Calculated properties

Task: estimate the r2SCAN result for IrZn15 (space group P-6m2).
Answer: states at Fermi level with spin-orbit coupling 0.21 per eV per atom and cohesive energy with spin-orbit coupling 1.86 eV/atom

Task: estimate the r2SCAN result for Ba3Au3Ga (space group C2/m).
Answer: states at Fermi level with spin-orbit coupling 0.64 per eV per atom

Q: What does r2SCAN give for BaSrPtAu (space group P3m1)?
A: The states at Fermi level with spin-orbit coupling is 0.44 per eV per atom.

Task: estimate the r2SCAN result for Hf3NiRh2Ga2Al (space group Amm2).
Answer: states at Fermi level with spin-orbit coupling 0.50 per eV per atom

Task: estimate the r2SCAN result for PrPtSb (space group P63mc).
Answer: states at Fermi level with spin-orbit coupling 0.25 per eV per atom

Q: What does r2SCAN give for V4CoPt5 (space group Pmmm)?
A: The states at Fermi level with spin-orbit coupling is 0.69 per eV per atom and the cohesive energy with spin-orbit coupling is 5.42 eV/atom.

Task: estimate the r²SCAN+rVV10 result for CuAu2GeTe4 (space group I-4).
Answer: states at Fermi level with spin-orbit coupling 0.45 per eV per atom

Q: What does r2SCAN give for BaCaSn (space group P-62m)?
A: The states at Fermi level with spin-orbit coupling is 0.014 per eV per atom.

Task: estimate the r2SCAN result for TiW7 (space group R-3m).
Answer: states at Fermi level with spin-orbit coupling 0.35 per eV per atom and cohesive energy with spin-orbit coupling 7.29 eV/atom

Task: estimate the r2SCAN result for Cu2Au7 (space group P-62m).
Answer: states at Fermi level with spin-orbit coupling 0.28 per eV per atom

Task: estimate the r2SCAN result for Mg10Ag3Au3 (space group P-62m).
Answer: states at Fermi level with spin-orbit coupling 0.29 per eV per atom

Task: estimate the r²SCAN+rVV10 result for La4SnTe2S (space group Imma).
Answer: states at Fermi level with spin-orbit coupling 0.45 per eV per atom

Q: What does r2SCAN give for La2Rh4IrB4 (space group Fmmm)?
A: The states at Fermi level with spin-orbit coupling is 0.34 per eV per atom and the cohesive energy with spin-orbit coupling is 6.22 eV/atom.

Task: estimate the r2SCAN result for Au4GaBi (space group C2/m).
Answer: states at Fermi level with spin-orbit coupling 0.30 per eV per atom

Task: estimate the r²SCAN+rVV10 result for SnSbAs (space group P3m1).
Answer: states at Fermi level with spin-orbit coupling 0.54 per eV per atom

Task: estimate the r2SCAN result for TiPt6Cu5 (space group Cmmm).
Answer: states at Fermi level with spin-orbit coupling 0.40 per eV per atom and cohesive energy with spin-orbit coupling 4.99 eV/atom